{"formula": "Q³ α-cristobalite SiO₂(101) surface (4.9 SiOH nm⁻²)", "case": "band of the O-H stretch of weakly hydrogen-bonded OH bonded to Si (4 modes per cell) at the reacting site after the step O-H* + MoOCl4 → O-MoOCl3* + HCl, 1.6 nm² cell", "xc": "r2SCAN+rVV10", "remark": "such values missed their lab check in r2SCAN+rVV10; the product may have lower forms", "intensity-weighted mean harmonic frequency [cm⁻¹]": 3749, "harmonic wavenumber after deuteration (H → D) [cm⁻¹]": 2731}